Task: estimate the r2SCAN+rVV10 result for nitrosyl fluoride (space group P212121).
Answer: hole effective mass along the b axis 3.4 m0 and m*h,a 20 m0

Q: What does r2SCAN+rVV10 give for K2TlUSe4 (space group P2/m)?
A: The mh at 7° to the (001) plane normal is 0.64 m0, the hole effective mass along the b axis is 1.5 m0 and the hole eff. mass (7° from a) is 4.5 m0.

Q: What does r2SCAN+rVV10 give for BaSr3S4 (space group Cmmm)?
A: The c-axis hole effective mass is 0.84 m0, the m*h,a is 0.90 m0 and the hole effective mass along the b axis is 1.1 m0.

Q: What does r2SCAN+U give for NiAs2O4 (space group P42/mbc)?
A: The effective mass of holes in the a–b plane is 2.0 m0 and the c-axis hole effective mass is 1.4 m0.

Task: estimate the r2SCAN+U result for CaMn2O4 (space group Fddd).
Answer: c-axis hole effective mass 1.4 m0, m*h,a 3.8 m0 and hole effective mass along the b axis 4.5 m0

Task: estimate the r2SCAN meta-GGA result for BaV2O6 (space group C2/m).
Answer: hole effective mass along the b axis 7.2 m0, hole eff. mass (2° from a) 8.8 m0 and mh at 2° to the (001) plane normal 16 m0

Q: What does r2SCAN+rVV10 give for C7H4Ag3O5P (space group P21/c)?
A: The m*h,a is 2.0 m0, the hole effective mass along the b axis is 11 m0 and the effective hole mass along the ab-plane normal is 13 m0.

Task: estimate the r2SCAN+U result for Sr4MnTaO8 (space group Cmmm).
Answer: m*h,a 0.49 m0 and c-axis hole effective mass 0.49 m0

Task: estimate the r2SCAN+rVV10 result for Ga2AtBr (space group C2/m).
Answer: hole effective mass along the b axis 0.085 m0, m*h,a 1.4 m0 and effective hole mass along the ab-plane normal 14 m0

Task: estimate the r2SCAN+rVV10 result for ZrSe2IBr (space group P-1).
Answer: m*h (9° off [01−1]) 1.1 m0, m*h (14° off [101]) 1.7 m0 and m*h (18° off [1−1−1]) 7.8 m0

Q: What does r2SCAN+rVV10 give for C2HK5N4 (space group P4/ncc)?
A: The effective mass of holes in the a–b plane is 4.3 m0 and the c-axis hole effective mass is 23 m0.

Task: estimate the r2SCAN meta-GGA result for Cs2K2NaReO6 (space group C2/m).
Answer: m*h (5° off [10−1]) 5.2 m0, m*h (9° off [101]) 11 m0 and hole effective mass along the b axis 14 m0